Computed values

## FeTi2S4 in Fd-3m, at 2 GPa
r2SCAN results
magnetic moment: 0.09 μB per atom

## L12 Fe3Ga in Pm-3m, +0.75% uniaxial strain along [111]
r2SCAN results
magnetic moment: 1.82 μB per atom

## ErCu2As2 in P-3m1, no. 164
PBEsol results
magnetic moment: 0.53 μB per atom

## Ba2NbMoO6 in Fm-3m, at 5 GPa
MS-PBEl results
remark: not the ground state
magnetic moment: 0.24 μB per atom

## MgV2P2O10 in C2/m, no. 12, +2% uniaxial strain along [010], other dimensions held
r2SCAN results
magnetic moment: 0.13 μB per atom

## C15 PuPt2
PBEsol+SOC results
magnetic moment: 1.57 μB per atom

## chromium thiochloride in Pmmn, no. 59, +1% biaxial strain in the (001) plane
PBEsol+SOC results
magnetic moment: 1.00 μB per atom

## SrMn2Te3 in P-3m1
MS2 results
remark: not the ground state
magnetic moment: 1.66 μB per atom